Computed values

Formula, Symmetry, Functional, ΔH_f [eV atom⁻¹]
Ca2HgPb2SnAs2Se2, R-3m, r²SCAN+rVV10, -0.8